Simulation summary

crystal & symmetry & functional & remark & result & measured \\
\hline
orthorhombic O4SnV & Cmmm, no. 65 & Boltzmann equation in the hybrid HSE06 & - & proportion of lattice thermal conductivity due to interband phonon tunnelling at 300 K (Boltzmann transport, HSE06) 2.35 %; average phonon linewidth as a percentage of frequency at 300 K from a BTE calculation at the HSE06 level 2.20 % & - \\
Ga2V3O8 & C2/c & Boltzmann equation in the hybrid HSE06 & - & proportion of lattice thermal conductivity due to interband phonon tunnelling at 300 K (Boltzmann transport, HSE06) 2.12 %; average phonon linewidth as a percentage of frequency at 300 K from a BTE calculation at the HSE06 level 1.04 % & - \\
rhombohedral GeInTe & R-3m, no. 166 & Boltzmann equation in the hybrid HSE06+D3 & relaxed again to a volume 8% smaller than its try's & proportion of lattice thermal conductivity due to interband phonon tunnelling at 300 K (Boltzmann transport, HSE06) 0.34 %; average phonon linewidth as a percentage of frequency at 300 K from a BTE calculation at the HSE06 level 0.53 % & - \\
scheelite-type lanthanum orthoarsenate & - & Boltzmann equation in the hybrid HSE06 & - & proportion of lattice thermal conductivity due to interband phonon tunnelling at 300 K (Boltzmann transport, HSE06) 4.33 %; anisotropy factor κ_lat(max)/κ_lat(min) at T = 300 K from the BTE with the HSE06 hybrid functional 1.43; phonon thermal conductivity κph in the direction where it is lowest, from the Boltzmann equation with HSE06 at 300 K 4.53 W/m-K; average phonon linewidth as a percentage of frequency at 300 K from a BTE calculation at the HSE06 level 1.33 %; average lattice thermal conductivity at 300 K (HSE06) 5.83 W/m-K & - \\
trigonal O7Rb2Sc4 & P-31m, no. 162 & Boltzmann equation in the hybrid HSE06 & - & proportion of lattice thermal conductivity due to interband phonon tunnelling at 300 K (Boltzmann transport, HSE06) 14.20 %; anisotropy factor κ_lat(max)/κ_lat(min) at T = 300 K from the BTE with the HSE06 hybrid functional 1.04; lowest principal lattice thermal conductivity κ_lat at T = 300 K with the HSE06 hybrid functional 2.99 W/m-K; average phonon linewidth as a percentage of frequency at 300 K from a BTE calculation at the HSE06 level 2.76 %; mean phonon thermal conductivity at 300 K from Boltzmann transport with the HSE06 hybrid functional 3.08 W/m-K & - \\
tetragonal BeMgSe2 & I-42d, no. 122 & Boltzmann equation in the hybrid HSE06 & - & proportion of lattice thermal conductivity due to interband phonon tunnelling at 300 K (Boltzmann transport, HSE06) 0.75 %; anisotropy factor κ_lat(max)/κ_lat(min) at T = 300 K from the BTE with the HSE06 hybrid functional 1.16; phonon thermal conductivity κph in the direction where it is lowest, from the Boltzmann equation with HSE06 at 300 K 17.34 W/m-K; average phonon linewidth as a percentage of frequency at 300 K from a BTE calculation at the HSE06 level 0.58 %; average lattice thermal conductivity at 300 K (HSE06) 19.1 W/m-K & - \\
orthorhombic Mn3Rb2Te4 & Ibam, no. 72 & Boltzmann equation in the hybrid HSE06 & - & proportion of lattice thermal conductivity due to interband phonon tunnelling at 300 K (Boltzmann transport, HSE06) 19.56 %; average frequency-normalised phonon broadening at 300 K at the HSE06 level 3.3 % & - \\
Sr3SbBO3 & P63/mmc & Boltzmann equation in the hybrid HSE06 & - & proportion of lattice thermal conductivity due to interband phonon tunnelling at 300 K (Boltzmann transport, HSE06) 5.87 %; anisotropy factor κ_lat(max)/κ_lat(min) at T = 300 K from the BTE with the HSE06 hybrid functional 1.02; lowest principal lattice thermal conductivity κ_lat at T = 300 K with the HSE06 hybrid functional 2.53 W/m-K; average phonon linewidth as a percentage of frequency at 300 K from a BTE calculation at the HSE06 level 2.52 %; mean phonon thermal conductivity at 300 K from Boltzmann transport with the HSE06 hybrid functional 2.56 W/m-K & - \\
monoclinic O9P2Ti2 & C2/m, no. 12 & Boltzmann equation in the hybrid HSE06 & - & proportion of lattice thermal conductivity due to interband phonon tunnelling at 300 K (Boltzmann transport, HSE06) 12.57 %; anisotropy factor κ_lat(max)/κ_lat(min) at T = 300 K from the BTE with the HSE06 hybrid functional 2.66; phonon thermal conductivity κph in the direction where it is lowest, from the Boltzmann equation with HSE06 at 300 K 2.91 W/m-K; average phonon linewidth as a percentage of frequency at 300 K from a BTE calculation at the HSE06 level 2.00 %; average lattice thermal conductivity at 300 K (HSE06) 4.81 W/m-K & - \\
tetragonal Gd2Se4Sr & I-42d, no. 122 & Boltzmann equation in the hybrid HSE06 & - & proportion of lattice thermal conductivity due to interband phonon tunnelling at 300 K (Boltzmann transport, HSE06) 28.01 %; average phonon linewidth as a percentage of frequency at 300 K from a BTE calculation at the HSE06 level 3.18 % & - \\
Li4Ca3Si2N6 & C2/m & Boltzmann equation in the hybrid HSE06 & - & proportion of lattice thermal conductivity due to interband phonon tunnelling at 300 K (Boltzmann transport, HSE06) 11.32 %; anisotropy factor κ_lat(max)/κ_lat(min) at T = 300 K from the BTE with the HSE06 hybrid functional 1.31; phonon thermal conductivity κph in the direction where it is lowest, from the Boltzmann equation with HSE06 at 300 K 3.82 W/m-K; average phonon linewidth as a percentage of frequency at 300 K from a BTE calculation at the HSE06 level 2.32 %; average lattice thermal conductivity at 300 K (HSE06) 4.32 W/m-K & - \\
Li2MgSnS4 & I-4 & Boltzmann equation in the hybrid HSE06 & - & proportion of lattice thermal conductivity due to interband phonon tunnelling at 300 K (Boltzmann transport, HSE06) 1.14 %; anisotropy factor κ_lat(max)/κ_lat(min) at T = 300 K from the BTE with the HSE06 hybrid functional 1.25; phonon thermal conductivity κph in the direction where it is lowest, from the Boltzmann equation with HSE06 at 300 K 8.85 W/m-K; average phonon linewidth as a percentage of frequency at 300 K from a BTE calculation at the HSE06 level 1.28 %; average lattice thermal conductivity at 300 K (HSE06) 9.59 W/m-K & - \\
cubic CrF6NaRb2 & Fm-3m, no. 225 & Boltzmann equation in the hybrid HSE06 & - & proportion of lattice thermal conductivity due to interband phonon tunnelling at 300 K (Boltzmann transport, HSE06) 9.52 %; average phonon linewidth as a percentage of frequency at 300 K from a BTE calculation at the HSE06 level 4.58 % & - \\
orthorhombic tantalum(V) oxide & Pmmn, no. 59 & Boltzmann equation in the hybrid HSE06 & - & proportion of lattice thermal conductivity due to interband phonon tunnelling at 300 K (Boltzmann transport, HSE06) 3.80 %; κL,max/κL,min (HSE06, 300 K) 3.2; lowest principal lattice thermal conductivity κ_lat at T = 300 K with the HSE06 hybrid functional 5.95 W/m-K; average frequency-normalised phonon broadening at 300 K at the HSE06 level 2.3 %; mean phonon thermal conductivity at 300 K from Boltzmann transport with the HSE06 hybrid functional 12.18 W/m-K & Ta2O5 (phase not stated): thermal conductivity 0.12 W/(m K) (cross-plane, 0.5-2.0 um sputtered film on silicon) \\
rock-salt magnesium sulphide & Fm-3m, no. 225 & Boltzmann equation in the hybrid HSE06 & - & proportion of lattice thermal conductivity due to interband phonon tunnelling at 300 K (Boltzmann transport, HSE06) 1.33 %; anisotropy factor κ_lat(max)/κ_lat(min) at T = 300 K from the BTE with the HSE06 hybrid functional 1.00; lowest principal lattice thermal conductivity κ_lat at T = 300 K with the HSE06 hybrid functional 15.7 W/m-K; average phonon linewidth as a percentage of frequency at 300 K from a BTE calculation at the HSE06 level 1.48 %; mean phonon thermal conductivity at 300 K from Boltzmann transport with the HSE06 hybrid functional 15.72 W/m-K & - \\
orthorhombic AsGaMg2N4 & Pmn2_1, no. 31 & Boltzmann equation in the hybrid HSE06 & - & proportion of lattice thermal conductivity due to interband phonon tunnelling at 300 K (Boltzmann transport, HSE06) 0.34 %; anisotropy factor κ_lat(max)/κ_lat(min) at T = 300 K from the BTE with the HSE06 hybrid functional 1.48; phonon thermal conductivity κph in the direction where it is lowest, from the Boltzmann equation with HSE06 at 300 K 46.21 W/m-K; average frequency-normalised phonon broadening at 300 K at the HSE06 level 0.5 %; average lattice thermal conductivity at 300 K (HSE06) 60.42 W/m-K & - \\